Calculated properties

RhPt2Al4 in #166 by HSE12s → calculated energy band gap 0.00 eV
BaIrGeO6 in #149, (11-20) surface plane, 7.7 Å thick by DFT (r2SCAN) (remark: not the ground state) → calculated energy band gap 0.35 eV
Cs2PoCl2Br4 in #139 by DFT (r2SCAN) → calculated energy band gap 3.00 eV
Sr4Nb3SbO14 in #8 by hybrid DFT (HSE06) → calculated energy band gap 3.85 eV
LaBiO2Te in #42 by DFT (r2SCAN) → calculated energy band gap 1.12 eV
Ga2S2Te in Cc, (010) surface, 13.9 Å film by DFT (r2SCAN) → calculated energy band gap 1.27 eV
Cs2PbSn2Te4 in #12 by HSE03 → calculated energy band gap 0.97 eV
Ra2LaOsO6 in #225, (1 1 0) surface plane, 6.1 Å thick by PBEsol+SOC (remark: not the ground state; doubtful: the gap is so narrow that the bands may be crossed or inverted) → calculated energy band gap 0.04 eV